Task: estimate the r2SCAN+U+rVV10 result for AuVCl6 (P-1).
Answer: binding energy of chains 198 meV/Å